DFT results

1. W(110) (clean surface), reaction Mo(CO)6 → Mo(CO)5* + CO* at a full inhibitor layer of 1,2,4-triazole (bound by triazole → C2H3N3*; 2.7 per nm²), lateral cell area: 1.48 nm²: r²SCAN+rVV10 (remark: an unconfirmed saddle) Bader partial charge on the reacting W atom in the transition-state structure 0.41 e, Bader partial charge on the reacting Mo atom in the transition-state structure 1.41 e, Bader partial charge on the reacting C atom in the transition-state structure 0.11 e